Computed values

PBEsol run on SnPbSi4Ge6 (010) surface [Cm, monoclinic], 6.1 Å thick layer finished: surface energy σ = 1.0 J m-2
PBEsol run on cubic ScN (001) surface, 11.2 Å thick layer finished: surface energy σ = 1.3 J m-2
PBE run on rock-salt TiN (110) surface [Fm-3m, cubic], 7.5 Å thick layer finished: surface energy σ = 2.7 J m-2
PBE+D3(BJ) run on In2GaN2As (11-20) surface [P3m1, trigonal], 3.6 Å thick layer (remark: doubtful: it includes the strain energy of another functional's geometry) finished: surface energy σ = 0.7 J m-2
PBE run on HgSO4 (100) surface [Pmn21, orthorhombic], 13.1 Å thick layer (remark: doubtful: it includes the strain energy of another functional's geometry) finished: surface energy σ = 0.2 J m-2
LDA run on AlSb [F-43m], (110) surface, 13.1 Å film (remark: doubtful: it includes the strain energy of another functional's geometry) finished: surface energy σ = 0.7 J m-2
optB88-vdW run on GeSiO4 [P21], (001) surface, 14.3 Å film (remark: doubtful: it includes the strain energy of another functional's geometry) finished: surface energy σ = 1.6 J m-2
PBE run on Ga2NP (11-20) surface [R3m, rhombohedral], 7.1 Å thick layer finished: surface energy σ = 0.4 J m-2
revTPSS run on GaAl4Sb5 [Imm2], (100) surface, 8.7 Å film (remark: doubtful: it includes the strain energy of another functional's geometry) finished: surface energy σ = 0.6 J m-2
r2SCAN+rVV10 run on ZrNbN2 (11-20) surface [P-6m2, hexagonal], 4.6 Å thick layer (remark: doubtful: it includes the strain energy of another functional's geometry) finished: surface energy σ = 2.8 J m-2
r2SCAN+D3(BJ) run on InN [F-43m], (110) surface, 8.8 Å film (remark: doubtful: it includes the strain energy of another functional's geometry) finished: surface energy σ = 1.7 J m-2
PET-OMat-S (machine-learned potential) run on TiNiSi4 (11-20) surface [R-3m, rhombohedral], 3.6 Å thick layer finished: surface energy σ = 1.4 J m-2